{"compound": "CH3C(C)CH adsorbed on Ru(0001) precovered with 9.8 O per nm²", "system": "1.02 nm² cell", "method": "r2SCAN+rVV10//rev-vdW-DF2", "remark": "the same calculation in rev-vdW-DF2 missed its lab check on clean surfaces", "formation energy (against CH4(g) and H2(g)) [eV]": 4.18, "change in adsorption energy from the clean surface (positive if weaker) [eV]": 0.97}